Calculated properties

[r²SCAN] VZnC (space group P1): crystal density = 5.96 g/cm^3, energy relative to the most stable decomposition products = 102 meV atom⁻¹, cohesive energy = 4.89 eV per atom, density of states at the Fermi energy = 0.37 per eV per atom
[HSE06, with r2SCAN's spin-orbit correction] In2Te5(I): theoretical absorber band gap in the cell = 1.23 eV